{"compound": "amorphous HfO2 with 6.7 OH per nm²", "system": "reaction [C2H5O]* + Hf(NEtMe)4 → NEtMe* + [C2H5O]Hf(NEtMe)3 (Hf(NEtMe)4 = tetrakis(ethylmethylamido)hafnium) at a full inhibitor layer of ethanol (bound by EtOH + OH* → C2H5O* + H2O; 5.9 per nm²), less one molecule per cell,, 1.19 nm² cell", "method": "r2SCAN+rVV10", "remark": "not checked against measurements; crowded by its periodic images; from a constrained structure, not a true saddle; one patch of a glass that a learned potential made", "transition-state energy relative to the adsorbed state [eV]": 2.02}
{"compound": "clean (100) surface of TiN", "system": "reaction MoCl5 → MoCl4* + Cl* at a full inhibitor layer of methanesulfonic acid (bound by MeSO3H → CH3SO3* + ½ H2; 5.6 per nm²), 1.78 nm² cell", "method": "rev-vdW-DF2//r2SCAN+rVV10", "remark": "not checked against measurements; from a constrained structure, not a true saddle; the adsorbed precursor is ionized, so this holds only at about one per cell", "transition-state energy relative to the adsorbed state [eV]": 4.54}
{"compound": "OH-terminated amorphous SiO2 (4.1 OH nm⁻²)", "system": "bis(ethylcyclopentadienyl)ruthenium adsorbed on a full inhibitor layer of phenylphosphonic acid (bound by PhPO3H2 + OH* → PC6H6O3* + H2O; 3.4 per nm²), less one molecule per cell,, 1.45 nm² cell", "method": "r2SCAN+rVV10", "remark": "not checked against measurements; one patch of a glass that a learned potential made; the slab has a lower form", "E_ads of the molecule (negative = bound) [eV]": -0.84}
{"compound": "W (110), bare", "system": "reaction HfCp(NMe2)3 → C11H22HfN3* + H* (by C-H scission; HfCp(NMe2)3 = (cyclopentadienyl)tris(dimethylamido)hafnium) at a full inhibitor layer of (dimethylamino)dimethyl(octyl)silane (bound by SiMe2(nOct)(NMe2) → SiC11H26N* + CH3*; 1.3 per nm²), less one molecule per cell,, 1.48 nm² cell, gas at 10 Pa", "method": "transition-state theory on optB88-vdW//r2SCAN+rVV10", "remark": "not checked against measurements; assumes that the H is carried off; the inhibitors move aside, over an unknown barrier; with estimated vibrations", "log10 of the net rate per site in s⁻¹ at 150 °C, ignoring competing reactions": 3.9, "log10 of the net rate per site in s⁻¹ at 250 °C, ignoring competing reactions": 4.0, "log10 of the net rate per site in s⁻¹ at 350 °C, ignoring competing reactions": 3.0}